Within r2SCAN, O bound to the W vacancy in tungsten carbide (WC) (space group P-6m2) (O next to 5 W and 1 C, host C displaced off the lattice sites, including the vacancy's formation, O taken from H2O with release of H2, removed W referred to the pure element) (remark: not checked against measurements) is found to have a solution energy (without zero-point energy) of 6.64 eV and a solution energy (with zero-point energy) of 6.42 eV.

Within HSE06 on r²SCAN geometries, interstitial Cu in amorphous Al2SiO5 (-1 charge state, Fermi level at the middle of the gap, averaged over supercells using the most stable site in each) (remark: not checked against measurements; a learned potential made the glass) is found to have a solution energy (against a free Cu atom) of 0.52 eV.

One Ar atom in amorphous HfSiO4 (at one cell's lowest site, centred 3.01 Å from the nearest atom of the undisturbed glass, closest contact Ar to O 3.07 Å) was studied in r²SCAN+rVV10 (remark: not checked against measurements; a learned potential made the glass), where its solution energy (from the free gas, negative if bound) equals -0.25 eV and its zero-point correction to the solution energy equals 0.02 eV.

an extra Sr atom in amorphous Al2O3 (charge +2, Fermi level at mid-gap, mean over cells' lowest sites) was studied in r²SCAN+rVV10 on r²SCAN geometries (remark: not checked against measurements; a learned potential made the glass), where its solution energy (against bulk Sr) equals -3.12 eV and its solution energy (against a free Sr atom) equals -5.09 eV.

Within r2SCAN, interstitial Mg in amorphous Al2SiO5 (+2 charge state, Fermi level at the middle of the gap, averaged over supercells using the most stable site in each) (remark: not checked against measurements; a learned potential made the glass) is found to have a solution energy (against bulk Mg) of -2.19 eV and a solution energy (against a free Mg atom) of -3.90 eV.

A Si_Mo center in dimolybdenum nitride (Mo2N) (space group I41/amd) was studied in PBEsol on r²SCAN geometries (remark: not checked against measurements; the host's order may not be its lowest; the perfect host can distort, which makes this less sure; may not be converged with the cell's size), where its solution energy (against bulk Si and bulk Mo) equals 0.45 eV.

Within PBEsol on rescaled r²SCAN geometries, B trapped at a vacancy of Sc in Al3Sc (space group Pm-3m) (B next to 4 Al and 1 Sc, including the vacancy's formation, B taken from B2H6 with release of H2, removed Sc referred to the pure element) (remark: not checked against measurements; a site further from the vacancy may bind it more) is found to have a solution energy (without zero-point energy) of 4.09 eV and a solution energy (with zero-point energy from r2SCAN) of 3.75 eV.

Within r²SCAN+rVV10, one Xe atom in amorphous phase of Si4O5N2 (most stable site in a single supercell, center 2.12 Å from the nearest unperturbed host atom, shortest guest–host distance d(Xe–O) = 3.06 Å) (remark: not checked against measurements; a learned potential made the glass; bonds of the glass change) is found to have a solution energy (from the free gas, negative if bound) of 0.25 eV and a zero-point correction to the solution energy of 0.01 eV.

Within r²SCAN on r²SCAN+rVV10 geometries, one CO2 molecule in hydrogenated amorphous silicon carbonitride (SiCN:H) with 21% H (modelled as Si46N32C26H28) (at one cell's lowest site, centred 2.38 Å from the nearest atom of the undisturbed glass, closest contact O to H 2.24 Å) (remark: not checked against measurements; the glass is a bond-switching model; for the intact gas, which may also react with the glass) is found to have a solution energy (from the free gas, negative if bound) of -0.09 eV.

N trapped at a vacancy of Al in TiAl3 (space group I4/mmm) (the lowest of the inequivalent Al sites, N next to 3 Al and 2 Ti, including the vacancy's formation, N taken from NH3 with release of H2, removed Al referred to the pure element) was studied in r²SCAN+rVV10 on rescaled r²SCAN geometries (remark: not checked against measurements), where its solution energy (without zero-point energy) equals 1.54 eV and its solution energy (with zero-point energy from r2SCAN) equals 1.11 eV.

A Si_N center in dititanium nitride (Ti2N) (space group P42/mnm) was studied in PBEsol on r²SCAN geometries (remark: not checked against measurements), where its solution energy (against bulk Si and N2) equals 5.59 eV.

One He atom in densified SiO2 glass (most stable site in a single supercell, center 3.02 Å from the nearest unperturbed host atom, shortest guest–host distance d(He–O) = 3.03 Å) was studied in r²SCAN on r²SCAN+rVV10 geometries (remark: not checked against measurements; the glass is a bond-switching model), where its solution energy (from the free gas, negative if bound) equals -0.01 eV.

a single extra K atom in B- and P-containing silicate glass (BPSG) with 3 B and 2 P per 14 Si (+1 charge state, Fermi level at the middle of the gap, averaged over supercells using the most stable site in each) was studied in r²SCAN+rVV10 on r²SCAN geometries (remark: not checked against measurements; the glass is a bond-switching model), where its solution energy (against bulk K) equals -2.91 eV and its solution energy (against a free K atom) equals -3.82 eV.

One H2 molecule in a-Si:H with C_H = 10 at.% (simulation cell: H12Si108) (at the minimum-energy site of one simulation cell, centre 2.51 Å from the closest atom of the guest-free glass, closest contact H···H = 2.24 Å) was studied in r²SCAN+rVV10 (remark: not checked against measurements; a learned potential made the glass; bonds of the glass change), where its solution energy (from the free gas, negative if bound) equals 0.16 eV and its zero-point correction to the solution energy equals 0.06 eV.

Within r²SCAN+rVV10, one He atom in amorphous SiOCN with 11% H (modelled as Si40O40N18C10H14) (at one cell's lowest site, centred 2.91 Å from the nearest atom of the undisturbed glass, closest contact He to H 2.92 Å) (remark: not checked against measurements; the glass is a bond-switching model) is found to have a solution energy (from the free gas, negative if bound) of -0.04 eV and a zero-point correction to the solution energy of 0.01 eV.

One H2O molecule in amorphous phase of Y2O3 (most stable site in a single supercell, center 2.41 Å from the nearest unperturbed host atom, shortest guest–host distance d(H–O) = 1.55 Å) was studied in PBE0-D3(BJ) on r²SCAN+rVV10 geometries (remark: not checked against measurements; a learned potential made the glass; for the intact gas, which may also react with the glass), where its solution energy (from the free gas, negative if bound) equals -1.04 eV.